DFT results

Within PET-OMAD-S (machine-learned potential), In₃SbS₃ (Cm) is found to have a lowest Γ-point phonon frequency excluding acoustic modes (imaginary reported as negative) of -44.42 1/cm.

LiY₂AuO₂Te₂ (P-4m2) was studied in r2SCAN, where its lowest Γ-point phonon frequency excluding acoustic modes (imaginary reported as negative) equals 31.25 1/cm.

Within PBEsol, Ti₆PtPd (Pm-3) is found to have a lowest Γ-point phonon frequency excluding acoustic modes (imaginary reported as negative) of 125.6 1/cm, a dimensionless electron–phonon coupling λel-ph of 0.716 and a 300 K electron mean free path of 1.756 nm.

Hf₄ON (Cmmm) was studied in SevenNet-0 (machine-learned potential), where its lowest Γ-point phonon frequency excluding acoustic modes (imaginary reported as negative) equals -43.66 1/cm.

Ag₂ZnPbTe₄ (I-42m) (P = 3 GPa) was studied in PBEsol, where its lowest Γ-point phonon frequency excluding acoustic modes (imaginary reported as negative) equals 20.61 1/cm.

FeCo₄Zn₃ (P4/mmm) was studied in r2SCAN (remark: doubtful), where its lowest Γ-point phonon frequency excluding acoustic modes (imaginary reported as negative) equals 104.0 1/cm.

SrHg₂Sn₂ (I4/mmm) was studied in rev-vdW-DF2, where its lowest Γ-point phonon frequency excluding acoustic modes (imaginary reported as negative) equals -26.31 1/cm.

Within r2SCAN, Hg₇S₂Se₃Te₂ (R3m) (in the unit cell of Cd₇S₂Se₃Te₂) is found to have a lowest Γ-point phonon frequency excluding acoustic modes (imaginary reported as negative) of 10.77 1/cm.

Within MACE-MPA-0 (machine-learned potential), CoInSb (F-43m) is found to have a lowest Γ-point phonon frequency excluding acoustic modes (imaginary reported as negative) of 135.9 1/cm.

TiCoAg (I4mm) was studied in PET-OMat-S (machine-learned potential), where its lowest Γ-point phonon frequency excluding acoustic modes (imaginary reported as negative) equals 134.9 1/cm.

Within PET-OMAD-S (machine-learned potential), Sc₂InAl₃N₆ (P-3m1) is found to have a lowest Γ-point phonon frequency excluding acoustic modes (imaginary reported as negative) of 91.77 1/cm, a Tr(κL)/3 at room temperature of 12.06 W/m-K, a lattice thermal conductivity κ⊥ (normal to c) at room temperature of 12.93 W/m-K, a c-axis lattice thermal conductivity at room temperature of 10.33 W/m-K and an average κL at room temperature (isotopically pure) of 12.07 W/m-K.

TaMo8 (I4/mmm) (at 4.5 GPa) was studied in EAM (force field), where its lowest Γ-point phonon frequency excluding acoustic modes (imaginary reported as negative) equals 115.0 1/cm.